orthorhombic As2GaIn3Sb2 (Pmm2, orthorhombic), biaxial ε_∥ = +1.5%, (001) plane
functional: PET-OMat-S (machine-learned potential)
E_strain: 2.591 meV/atom
average in-plane stress (σ_xx + σ_yy)/2 (tensile > 0): 0.871 GPa

tetragonal Hf2O8TiZr (P-42m, tetragonal), biaxial ε_∥ = -1%, (001) plane
functional: DFT (r2SCAN)
E_strain: 3.600 meV/atom
average in-plane stress (σ_xx + σ_yy)/2 (tensile > 0): -4.888 GPa

Ag4CuNiSn2 (Pm), -1% uniaxial strain along [100]
functional: PET-OMat-S (machine-learned potential)
E_strain: 0.170 meV/atom
uniaxial stress σ (positive in tension): -0.311 GPa

rhombohedral As2GeTe4 (R-3m, rhombohedral), uniaxial strain ε = -1% along [11-20]
functional: rev-vdW-DF2
E_strain: 0.615 meV/atom
uniaxial stress σ (positive in tension): -0.708 GPa

Y3Cu2Pd2Ga4 (Cm), +4.5% biaxial strain in the (001) plane, other dimensions held
functional: SevenNet-0 (machine-learned potential)
E_strain: 41.04 meV/atom
average in-plane stress (σ_xx + σ_yy)/2 (tensile > 0): 6.987 GPa

tetragonal Ag2LiPt5 (I4/mmm, tetragonal), biaxial ε_∥ = +3%, (001) plane
functional: DFT (r2SCAN)
remark: doubtful
E_strain: 18.36 meV/atom

Si2CN4 (Aea2), -1% uniaxial strain along [010]
functional: SevenNet-l3i5 (machine-learned potential)
E_strain: 1.511 meV/atom
uniaxial stress σ (positive in tension): -3.592 GPa

cubic niobium stannide, uniaxial strain ε = +1.6% along [001]
functional: MACE-MPA-0 (machine-learned potential)
E_strain: 2.632 meV/atom
uniaxial stress σ (positive in tension): 2.768 GPa

tetragonal Al2Ga2Lu (I4/mmm, tetragonal), biaxial ε_∥ = -1%, (001) plane
functional: DFT (PBEsol)
E_strain: 1.542 meV/atom
average in-plane stress (σ_xx + σ_yy)/2 (tensile > 0): -1.418 GPa

monoclinic dibarium silicate (P2_1/m, monoclinic), biaxial ε_∥ = -1.2%, (100) plane
functional: DFT (PBEsol)
E_strain: 1.552 meV/atom
average in-plane stress (σ_xx + σ_yy)/2 (tensile > 0): -1.079 GPa

Sc5SiSeS3 (Cm), -3.6% biaxial strain in the (010) plane, other dimensions held
functional: DFT (r2SCAN)
remark: doubtful
E_strain: 42.13 meV/atom

CoRh3Cu4Al8 (Imm2), +1.5% biaxial strain in the (001) plane
functional: PET-OMat-S (machine-learned potential)
E_strain: 5.829 meV/atom
average in-plane stress (σ_xx + σ_yy)/2 (tensile > 0): 4.565 GPa

triclinic C18H12F4 (P-1, triclinic), uniaxial strain ε = +2% along [010]
functional: r2SCAN+D3(BJ)
E_strain: 0.087 meV/atom
uniaxial stress σ (positive in tension): 0.056 GPa

triclinic C14H14N4O4 (P-1, triclinic), (100)-plane biaxial strain: +4.5%, cell clamped out of plane
functional: rVV10
E_strain: 4.006 meV/atom
average in-plane stress (σ_xx + σ_yy)/2 (tensile > 0): 1.297 GPa

orthorhombic HfNi2Ru4Zn (Amm2, orthorhombic), biaxial ε_∥ = -1.5%, (001) plane
functional: PET-OMAD-S (machine-learned potential)
E_strain: 6.960 meV/atom
average in-plane stress (σ_xx + σ_yy)/2 (tensile > 0): -5.631 GPa

Ruddlesden–Popper O7Sr3Ti2, biaxial ε_∥ = +0.75%, (100) plane
functional: DFT (r2SCAN)
E_strain: 1.257 meV/atom
average in-plane stress (σ_xx + σ_yy)/2 (tensile > 0): 2.329 GPa

tetragonal Pd6ScTi (P4/mmm, tetragonal), (001)-plane biaxial strain: +2%, cell clamped out of plane
functional: DFT (r2SCAN)
E_strain: 13.17 meV/atom
average in-plane stress (σ_xx + σ_yy)/2 (tensile > 0): 6.810 GPa

monoclinic S4SeSn8Te3 (C2/m, monoclinic), uniaxial strain ε = -1% along [001]
functional: DFT (r2SCAN)
E_strain: 0.474 meV/atom
uniaxial stress σ (positive in tension): -0.516 GPa

ramsdellite titanium(IV) oxide, +2.4% [001] uniaxial strain, lateral dimensions fixed
functional: DFT (PBEsol)
E_strain: 2.083 meV/atom
uniaxial stress σ (positive in tension): 2.447 GPa

orthorhombic Al4CoIrRh (Amm2, orthorhombic), biaxial ε_∥ = -2%, (001) plane
functional: PET-OMat-S (machine-learned potential)
E_strain: 12.26 meV/atom
average in-plane stress (σ_xx + σ_yy)/2 (tensile > 0): -7.111 GPa

monoclinic AsRuSe (P2_1, monoclinic), biaxial ε_∥ = +2%, (001) plane
functional: PET-OMAD-S (machine-learned potential)
E_strain: 13.36 meV/atom
average in-plane stress (σ_xx + σ_yy)/2 (tensile > 0): 5.949 GPa

C15 Co2Nb (Fd-3m, cubic), +3% [001] uniaxial strain, lateral dimensions fixed
functional: PET-OMat-S (machine-learned potential)
E_strain: 10.32 meV/atom
uniaxial stress σ (positive in tension): 8.425 GPa

Fe7Ni (Pmmm), -1% biaxial strain in the (100) plane
functional: EAM (force field)
E_strain: 1.172 meV/atom
average in-plane stress (σ_xx + σ_yy)/2 (tensile > 0): -1.637 GPa

CuZr (Pm-3m), +4.5% uniaxial strain along [111]
functional: MEAM (force field)
E_strain: 15.94 meV/atom
uniaxial stress σ (positive in tension): 6.211 GPa

tetragonal indium mononitride (P4_2/mnm, tetragonal), biaxial ε_∥ = -0.5%, (001) plane
functional: TM
E_strain: 0.438 meV/atom
average in-plane stress (σ_xx + σ_yy)/2 (tensile > 0): -0.686 GPa

CaAg2GeS4 (I-42m), -1.5% uniaxial strain along [001], other dimensions held
functional: PET-MAD-S 1.6 (machine-learned potential)
E_strain: 1.107 meV/atom
uniaxial stress σ (positive in tension): -1.105 GPa

cubic copper(I) tetracyanoborate (P-43m, cubic), biaxial ε_∥ = -1%, (110) plane
functional: TM
E_strain: 0.454 meV/atom
average in-plane stress (σ_xx + σ_yy)/2 (tensile > 0): -0.324 GPa

triclinic CaGeO7SiZr (P1, triclinic), biaxial ε_∥ = -2.4%, (001) plane
functional: rigid-ion Morse (force field)
E_strain: 12.18 meV/atom
average in-plane stress (σ_xx + σ_yy)/2 (tensile > 0): -6.377 GPa

monoclinic CsH2O8P2Sc (P2_1/c, monoclinic), uniaxial strain ε = +1.5% along [100]
functional: MACE-MPA-0 (machine-learned potential)
E_strain: 0.764 meV/atom
uniaxial stress σ (positive in tension): 1.222 GPa

W5Ge3 (I4/mcm), +1.5% shear strain between [100] and [001]
functional: CHGNet 0.3.0 (machine-learned potential)
E_strain: 0.286 meV/atom
τ: 0.435 GPa

SrSb4O6Br2 (I4/mmm), -1.5% biaxial strain in the (001) plane
functional: r2SCAN+D3(BJ)
E_strain: 5.053 meV/atom
average in-plane stress (σ_xx + σ_yy)/2 (tensile > 0): -3.069 GPa

Hf3TiC2S2 (P-3m1), +2.4% biaxial strain in the (0001) plane, other dimensions held
functional: DFT (PBEsol)
E_strain: 21.09 meV/atom
average in-plane stress (σ_xx + σ_yy)/2 (tensile > 0): 9.691 GPa